DFT results

Formula; System; Functional; Remark; one third of the trace of the optical dielectric tensor
cation-codoped polar orthorhombic Hf0.5Zr0.5O2 containing Ba (6.25% of cation sites) and W (6.25% of cation sites); zero stress, one Hf14Zr14Ba2W2O64 special quasirandom structure (SQS); LDA; not checked against measurements; 5.48
tetragonal (P42/nmc) HfO2 with Y on 9.38% of the cation sites and V on 9.38% of the cation sites; stress-free, one quasi-random Hf26Y3V3O64 cell; LDA; "not checked against measurements; the cell is held, and may deform if free"; 5.39